Calculated properties

formula	symmetry	system	method	volume per atom [Å³ per atom]
MgCdHg2Se4	P-1	-1.2% biaxial strain in the (010) plane	GGA-PBEsol	25